r²SCAN shifted to the HSE06 gap + SOC gives LiGe$_{3}$SbTe$_{5}$ (R3m, No. 160) a refractive index extrapolated to infinite wavelength of 5.57, an ε$_{inf}$ of 31.0, a RI at 589 nm of 5.62, an optical anisotropy Δn in the long-wavelength limit of 0.625, a Δn(589 nm) of 1.857 and an E$_{onset}$ (direct absorption, α = 1/μm) of 0.80 eV.
r2SCAN meta-GGA gives LaFeC$_{2}$ (Cc, No. 9) a V/N of 14 Å^3/atom.
r2SCAN meta-GGA gives Y7Pt2Se2 (Imm2) a ħω_p of 2.02 eV, an RMS Fermi velocity of 2.33 ×10⁵ m/s, an interconnect figure of merit ρλ of 31.4 ×10⁻¹⁶ Ω m², a ħω_p,min of 0.83 eV, an ω$_{p}$,max of 3.20 eV and a ρ × λ (best axis) of 13.4 ×10⁻¹⁶ Ω m².
r2SCAN meta-GGA gives HfZr$_{2}$NiRu$_{2}$Al$_{3}$ (Amm2, No. 38) an occupation n_4d per Ru atom of 7.4, an occupied Ru 4d band center relative to the Fermi level of -2.48 eV, an occupation n_3p per Al atom of 2.3 and an occupied Al 3p band center relative to the Fermi level of -3.02 eV.